Computed values

According to HSE06 on r2SCAN geometries, an In atom (neighbours O at 2.08, 2.10, 2.11, 2.13 and 2.32 Å; nearest metal Ga at 3.14 Å; 3.81 Å from the defect) at an O vacancy (charge +1; the missing O was bonded to 1 In, 1 Ga and 2 Zn; nearest metals Ga at 1.6 Å, In at 2.1 Å, Zn at 2.5 Å, Zn at 2.5 Å and Zn at 3.7 Å) in amorphous InGaZnO4 (cooled at 3 K/ps) (remark: not checked against measurements; a learned potential made the glass; this method's Ga and In couplings were 30 to 70% too small in two measured radicals; the isotropic part lacks core polarization; this form is never the stable one in HSE06) has an isotropic ¹¹⁵In hyperfine coupling of 117 MHz, a principal ¹¹⁵In hyperfine value (smallest in size) of 115 MHz, a principal ¹¹⁵In hyperfine value (middle in size) of 115 MHz and a principal ¹¹⁵In hyperfine value (largest in size) of 120 MHz.